Ga₄ZnAs₄S (No. 160), self-trapped electron polaron; DFT-r2SCAN (remark: no self-trapped carrier was found); trapping energy: 0.00 eV
high-temperature clinoenstatite (MgSiO3) (C2/c), self-trapped hole; DFT-r2SCAN; trapping energy: 0.91 eV; level above valence band: 2.34 eV; distortion energy: 1.43 eV; hopping barrier: 0.42 eV
calcium thiogallate (No. 70), self-trapped electron polaron; DFT-r2SCAN; trapping energy: 0.17 eV; level below conduction band: 1.03 eV; distortion energy: 0.86 eV
NbLaCa₂O₆ (No. 7), hole self-trapping; DFT-r2SCAN; trapping energy: 0.72 eV; level above valence band: 2.06 eV; distortion energy: 1.34 eV
Cu₄Bi₄S₉ (No. 62), hole self-trapping; DFT-r2SCAN (remark: no self-trapped carrier was found); trapping energy: 0.00 eV
ZnMgSe₂ (No. 31), self-trapped electron polaron; r²SCAN+rVV10 (remark: no self-trapped carrier was found); trapping energy: 0.00 eV
ScCuSrSe₂S (No. 63), hole self-trapping; DFT-r2SCAN (remark: no self-trapped carrier was found); trapping energy: 0.00 eV
Al₇BN₈ (No. 8), hole self-trapping; DFT-r2SCAN (remark: no self-trapped carrier was found); trapping energy: 0.00 eV
alpha-lithia, hole self-trapping; DFT-r2SCAN; trapping energy: 0.48 eV; level above valence band: 1.34 eV; distortion energy: 0.86 eV
Bi₄O₇ (No. 2), self-trapped electron polaron; DFT-r2SCAN; trapping energy: 0.58 eV; level below conduction band: 1.42 eV; distortion energy: 0.84 eV
molybdenum ditelluride (No. 187), hole self-trapping; r²SCAN+rVV10 (remark: no self-trapped carrier was found); trapping energy: 0.00 eV
Mg4HgS5 (R3m), self-trapped hole; DFT-r2SCAN (remark: no self-trapped carrier was found); trapping energy: 0.00 eV
AuK₂P (No. 63), self-trapped electron polaron; r²SCAN+rVV10 (remark: no self-trapped carrier was found); trapping energy: 0.00 eV
Bi₃LaSe₆ (No. 11), hole self-trapping; r²SCAN+rVV10 (remark: no self-trapped carrier was found); trapping energy: 0.00 eV
Ag₂CaSiSe₄ (No. 23), self-trapped electron polaron; r²SCAN+rVV10 (remark: no self-trapped carrier was found); trapping energy: 0.00 eV
Rh₂BaGe₄S₆ (No. 61), self-trapped electron polaron; DFT-r2SCAN (remark: no self-trapped carrier was found); trapping energy: 0.00 eV